| Compound | Symmetry | Case | Theory | Result |
|---|---|---|---|---|
| Ta₅NbV₂C₈ | P2/m, #10 | +1.5% strain along [100], no Poisson relaxation | DFT-PBE | density of states N(E) averaged over approximately EF ± 0.4 eV 0.402 states/eV per atom; E_strain 4.287 meV per atom; uniaxial stress σ (positive in tension) 8.534 GPa |
| HfNb₅C₃N₃ | Cm, #8 | - | DFT-PBEsol | density of states N(E) averaged over approximately EF ± 0.4 eV 0.358 states/eV per atom |
| WReS4 | P21/m | at 2 GPa | rev-vdW-DF2 | density of states N(E) averaged over approximately EF ± 0.4 eV 0.332 states/eV per atom |
| ZrP₂ (zirconium diphosphide) | Pnma, #62 | +1% uniaxial deformation along [010] | DFT-PBE | density of states N(E) averaged over approximately EF ± 0.4 eV 0.175 states/eV per atom; E_strain 1.019 meV per atom; uniaxial stress σ (positive in tension) 1.931 GPa |
| Mo₃ReS₅Se₃ | P3m1, #156 | +2.4% uniaxial deformation along [112̄0] | r2SCAN+D3(BJ) | density of states N(E) averaged over approximately EF ± 0.4 eV 0.295 states/eV per atom; E_strain 4.506 meV per atom; uniaxial stress σ (positive in tension) 2.959 GPa |
| SnReS₂Se₂ | P3m1, #156 | - | rev-vdW-DF2 | density of states N(E) averaged over approximately EF ± 0.4 eV 0.442 states/eV per atom |
| RuIrCo | P3m1, #156 | 12 GPa | revPBE | density of states N(E) averaged over approximately EF ± 0.4 eV 1.162 states/eV per atom; maximum local spin moment 1.221 μB |
| Li₄MoFe₃P₄ | Amm2, #38 | - | DFT (LDA) | density of states N(E) averaged over approximately EF ± 0.4 eV 0.588 states/eV per atom; DOS spin polarization near EF -25.44 %; maximum local spin moment 1.008 μB |
| CuNiSe2 | P3m1 | -1% biaxial strain in the (0001) plane | DFT-r2SCAN | density of states N(E) averaged over approximately EF ± 0.4 eV 0.518 states/eV per atom; E_strain 2.150 meV per atom; half-trace of the in-plane stress tensor (compression negative) -1.656 GPa |
| TaNBr | P3m1, #156 | 1.5 GPa | PBE+D3(BJ) | density of states N(E) averaged over approximately EF ± 0.4 eV 0.415 states/eV per atom |
| W5B2Si | I4/mcm | - | DFT-PBEsol | density of states N(E) averaged over approximately EF ± 0.4 eV 0.521 states/eV per atom |
| NbSi₂C₃ | P3m1, #156 | - | DFT (LDA) | density of states N(E) averaged over approximately EF ± 0.4 eV 0.305 states/eV per atom |